Simulation summary

r²SCAN gives Sc_i in Si (silicon) (μ_tot(q = +1) = 2 μB, μ_tot(q = 0) = 3 μB) (remark: the spin is unsure) a ΔQ (+1/0) of 0.71 amu^½ Å and a max. atomic displacement, +1/0 of 0.05 angstrom.
PBE0-D3(BJ) on r²SCAN+rVV10 geometries predicts that the reaction Si-CH3 + HCl → Si-Cl + CH4 of one molecule with one Si-CH3 bond in Si30C10O55H30 model of organosilicate glass (SiCOH) with a methyl-to-silicon ratio of 1:3 (at the bond giving the lowest saddle point located) (remark: barely checked against measurements; the glass is a bond-switching model; probably about 0.2 eV too low, to judge by coupled cluster on molecules) has a barrier height from the molecule's lowest-energy configuration adjacent to the bond of 2.02 eV.
ωB97X-D3(BJ) predicts that the post-reaction complex for the gas-phase ligand metathesis MoCl4 + AlH3 → MoHCl3 + AlH2Cl (spin multiplicity 3) has a r_Mo–Cl (bond cleaved in the reaction) of 3.90 angstrom, a Mayer bond index of the Mo-Cl bond that the reaction cleaves of 0.03, a r_Al–H (bond cleaved in the reaction) of 3.37 angstrom, a Mayer bond index of the Al-H bond that the reaction cleaves of 0.00, a Mo–H distance (bond formed in the reaction) of 1.64 angstrom and a molybdenum-hydrogen bond order from Mayer analysis for the bond that the reaction forms of 0.98.
HSE06 on r²SCAN geometries gives a Ga atom (bonded to 4 O; 3.78 Å from the defect) at interstitial H (charge -1; as a hydroxyl; nearest metals In at 2.6 Å, In at 2.6 Å, In at 2.6 Å, In at 2.8 Å and In at 3.1 Å) in non-crystalline In-Ga oxide of metal composition In:Ga = 3:1 (remark: such values missed their lab check; a learned potential made the glass; it may ionize in a larger cell; metals trap two of the electrons, and in HSE06 such forms are almost never as stable as charge +1; includes a lasting rearrangement of the glass) a ⁷¹Ga quadrupole coupling constant (C_Q) of -21.0 MHz.
ωB97M-V//ωB97X-D3(BJ) predicts that gaseous FeCl(CO)4 (name: tetracarbonylchloroiron) (remark: not checked against measurements; far from the other functionals; a ground state's spin is unsure) has an IP_ad of 7.92 eV.
LAK on r²SCAN geometries predicts that a Zn atom (bonded to 4 O; 3.93 Å from the defect) at an O vacancy holding one H (charge +1; as H on metal; the missing O was bonded to 3 In and 1 Zn; nearest metals Zn at 2.0 Å, In at 2.1 Å, In at 2.2 Å, In at 2.7 Å and Zn at 2.8 Å) in non-crystalline In-Zn oxide of metal composition In:Zn = 1:3 (remark: such values missed their lab check; a learned potential made the glass) has a ⁶⁷Zn NQCC (C_Q) of -24.8 MHz.
r²SCAN+rVV10//rev-vdW-DF2 predicts that AlCpCl adsorbed on Al-terminated θ-CuAl2(001) (remark: the same calculation in rev-vdW-DF2 missed its lab check) has an E_form using solid Al and CH4, HCl and H2 gases as references of 4.36 eV.
r²SCAN+rVV10 on rev-vdW-DF2 geometries gives an ordered monolayer of the phosphonic acid C18H39O3P (R-PO(OH)2 → RPO3H* + H*, R = octadecyl, H* on a surface anion) on bare rutile SnO2(110) (packing density 4.66 molecules/nm², 2 per supercell) (remark: not checked against measurements; sensitive to the slab's thickness; not every molecule is bonded to the surface; protons moved, so the layer isn't quite the equation's product) a reaction energy per molecule relative to the uncoated surface and gas-phase molecules (negative = favorable) of -4.35 eV.
ωB97M-V//r²SCAN+rVV10 gives the reaction Hf* + Cl* + CH3SH(g) → Hf(SCH3)* + HCl(g) at a top Hf atom (originally bonded to 4 O and 3 Cl) on chlorinated m-HfO2(-111) with 9.2 Cl/nm² (A = 1.31 nm² per surface cell) (remark: not checked against measurements; includes the strain of a crowded layer; may include a rearrangement of the surface) a reaction energy of the ligand's uptake of 0.22 eV.
HSE06 on r²SCAN geometries gives a Ga atom (bonded to 4 O; 2.78 Å from the defect) at an O vacancy holding two H (charge 0; as two H on metals; the missing O was bonded to 2 Ga and 2 Zn; nearest metals Ga at 1.8 Å, Zn at 2.1 Å, Ga at 2.7 Å, Zn at 2.7 Å and Zn at 3.6 Å) in amorphous InGaZnO4 of low density (5.24 g/cm³) (remark: such values missed their lab check; a learned potential made the glass; includes a lasting rearrangement of the glass) a ⁷¹Ga quadrupole coupling constant (C_Q) of -18.3 MHz.
ωB97M-V//ωB97X-D3(BJ) predicts that the gas-phase ion-pair formation e⁻ + AlBr3(NCMe) → AlBr3⁻ + MeCN⁺ + e⁻ (NCMe: acetonitrile) (remark: not checked against measurements) has a reaction threshold energy from thermochemistry at 0 K of 11.60 eV.
LAK on r²SCAN geometries gives a Zn atom (neighbours O at 1.90, 1.91, 1.96 and 2.03 Å; nearest metal Zn at 2.81 Å; 4.6 Å from the defect) at an O vacancy (charge +1; the missing O was bonded to 2 Ga and 1 Zn; nearest metals Ga at 1.8 Å, Ga at 2.0 Å, Zn at 2.6 Å, Zn at 3.0 Å and Zn at 3.4 Å) in non-crystalline Ga-Zn oxide of metal composition Ga:Zn = 1:5 (remark: a learned potential made the glass; this form is never the stable one in HSE06) a s contribution to the local spin moment in the PAW sphere of 0.004 electrons, a p component of the local spin magnetization in the PAW sphere of 0.006 electrons and a d component of the site-projected spin magnetisation (PAW sphere) of 0.005 electrons.
HISS predicts that a Si dangling bond (backed by three Si, a centre of the Pb family) near the interface of Si(110) with a SiO2 interlayer beneath HfO2 (0.9 Å deep in Si, interface 1, top SiO2/Si(110) interface) (remark: one site in one model; shallow levels aren't counted) has a thermodynamically stable charge state with the Fermi level at the Si valence band maximum of 1 e and a defect charge state with the Fermi level at the Si conduction band edge of 0.00 e.
rev-vdW-DF2 predicts that Ca/1H-TaS2 monolayer with one upper-face S monovacancy (one Ca atom, no substrate) (at its adsorption site for approach from above) (remark: the same calculation in r2SCAN+rVV10 missed its lab check) has an atom height above the monolayer mid-plane of 2.89 angstrom.
PBEsol on HSE06 geometries gives Si_i in alpha-quartz silica (charge +1, spin 1/2, about C1 symmetry, nucleus: Si with 2 O at 1.61 to 1.85 Å and 1 Si at 2.30 Å, part of the defect and with the most spin) (remark: the state is in doubt; the isotropic part lacks core polarization) an isotropic hyperfine interaction with the ²⁹Si nucleus of -621 MHz and an anisotropic ²⁹Si hyperfine constant b (A∥ = a + 2b) of -69.7 MHz.
r²SCAN+rVV10 predicts that a shorted LaNiO3(001)/BaTiO3(001)/LaNiO3(001) MFM stack (tetragonal P4mm ferroelectric, LaO electrode termination) (monodomain ferroelectric of 17 cation planes with TiO2 terminations, cubic-perovskite-type LaNiO3 epitaxially strained to it, atomically sharp interfaces) (remark: not checked against measurements) has an out-of-plane strain εzz in the middle of the film (vs. bulk at the same in-plane lattice constants) of -1.2 % and a bulk ⟨Δz⟩ (mean out-of-plane polar cation–anion offset) of 0.14 angstrom.
LAK on r²SCAN geometries gives a Zn atom (bonded to 4 O; to 5 O without the defect; 2.01 Å from the defect) at an O vacancy holding one H (charge -1; as H on metal; the missing O was bonded to 1 Ga and 3 Zn; nearest metals Ga at 1.7 Å, Zn at 2.0 Å, Zn at 2.7 Å, Zn at 3.1 Å and Zn at 3.2 Å) in amorphous In-Ga-Zn oxide (In:Ga:Zn = 1:3:6) (remark: such values missed their lab check; a learned potential made the glass; it may ionize in a larger cell; metals trap two of the electrons, and in HSE06 such forms are almost never as stable as charge +1; the sign means little, as η is near 1) a ⁶⁷Zn NQCC (C_Q) of -31.5 MHz.
r²SCAN+rVV10 gives TaCl5 on clean NiAl(110) (adsorbed as the whole molecule, 1.08 per square nanometre) a shortest bond from adsorbate Cl to surface Al of 2.41 angstrom, a shortest bond from adsorbate Ta to surface Ni of 2.41 angstrom and a largest adsorption-induced change in Ta-Cl bond length of 0.177 angstrom.
CCSD(T) with measured sublimation enthalpies and rev-vdW-DF2's formation energy of the solid gives the reaction 13 Al(CH3CH(CH2)CH3)3(g) + 3 TiF4(g) → Ti3Al(s) + 12 Al(CH3CH(CH2)CH3)2F(g) + 15/2 CH3CH(CH3)CH3(g) + 15/2 CH3C(CH2)CH3(g) a ΔHr at 298 K of -2.96 eV.
r²SCAN predicts that complex of one oxygen vacancy and 2 hydrogen atoms near the a-HfO2/a-SiO2 interface (0.3 Å from interface 1 on the amorphous HfO2 side) (remark: one site in one model; a lower structure may be missing; not checked against measurements) has an energy gained by binding 2 separate interstitial H atoms from 4.0 Å into a-SiO2 (positive if bound), EF at the middle of the a-HfO2 band gap of 2.02 eV.
ωB97M-V/SMD//B3LYP-D4 predicts that the reaction of F⁻ with the GeH(GeH3)(OH)–H cluster model of Ge that breaks the Ge–H bond in water (3 additional explicit water molecules, 1 M etchant, associative mechanism) (remark: this method missed its lab check; no saddle was found, so a constrained structure stands in for it) has a Gibbs energy at 25 °C of the second transition state, where the germanium–hydrogen bond breaks, referenced to infinitely separated reactants of 145.8 kJ mol⁻¹.
r²SCAN-D4//ωB97X-D3(BJ) predicts that H atom loss from gaseous Al(O)H to form AlO (remark: not checked against measurements) has an energy required to break the bond at T = 0 K of 2.96 eV.
B2GP-PLYP-D3(BJ)//ωB97X-D3(BJ) gives the gas-phase dissociative ionization e⁻ + Si(SiMe3)Cl2 → SiCl2 + SiMe3⁺ + 2 e⁻ (remark: not checked against measurements) a reaction threshold energy from thermochemistry at 0 K of 8.02 eV.
PBE0-D3(BJ)//ωB97X-D3(BJ) predicts that Cl⁻ formation from gaseous TiFCl2 by electron-induced ion-pair dissociation, leaving TiFCl⁺ (remark: not checked against measurements; an electronic state is unsure) has a reaction threshold energy from thermochemistry at 0 K of 9.08 eV.
transition-state theory on r²SCAN+rVV10 predicts that dichlorodimethylsilane adsorbed on clean TiN(100) surface (10 Pa gas pressure, 1.16 nm² cell) (remark: not checked against measurements) has a lg θeq for molecular adsorption at 250 °C, with no reactions considered of -0.1.
optB88-vdW//rev-vdW-DF2 predicts that the (102) surface of Ni2Si (Pnma) (outer planes as cut: Ni2/Ni/Ni/Si at depths of 0.0/0.5/0.9/1.1 Å, axes: 5.0 × 3.7 × 7.0 Å) (remark: not checked against measurements) has a surface energy of 2.03 J/m2.
PBE0-D3(BJ)/SMD//B3LYP-D4 predicts that the aqueous-phase H2O2/HCl oxidation of the Si–Si bond in a Si(SiH3)2(OH)-SiH3 cluster representing silicon (3 extra waters included explicitly, relative to the preassociated etchant at 1 M, multistep oxidation path) (remark: this method missed its lab check; the change with temperature is unreliable) has a log10 of the pseudo-first-order Eyring rate constant per bond in s⁻¹ at 80 °C and 1 mol/L preassociated etchant of -4.0.
PBE0-D3(BJ)//ωB97X-D3(BJ) predicts that the gas-phase ion-pair formation e⁻ + SF2Cl → SF2⁺ + Cl⁻ + e⁻ (remark: not checked against measurements) has a reaction threshold energy from thermochemistry at 0 K of 7.71 eV.
ωB97M-V//ωB97X-D3(BJ) predicts that the gas-phase dissociative ionization e⁻ + AlMe3(NHMe2) → AlMe3⁺ + HNMe2 + 2 e⁻ (remark: not checked against measurements) has a reaction threshold energy from thermochemistry at 0 K of 10.06 eV.
HSE06 on r²SCAN+rVV10 geometries gives polar o-HfO2 with 12.5% of the cations replaced by Dy and 3.12% of the O sites left vacant as compensation (zero pressure, one Hf28Dy4O62 SQS) (remark: not checked against measurements; 4f levels left out) a theoretical energy gap (counting any defect levels) of 5.40 eV.
r²SCAN+rVV10 gives wurtzite AlN with Zn on 4.17% of the cation sites and Sn on 4.17% of the cation sites (stress-free, one quasi-random Al44Zn2Sn2N48 cell, single domain) a clamped-ion e33 of -0.46 C/m², an e33^int of 1.95 C/m² and a C33 (clamped-ion) of 466 GPa.
LAK predicts that Y2Ni2In (#127) (geometry optimized at the r²SCAN level) has a ⟨vF⟩ of 4.44 ×10⁵ m/s.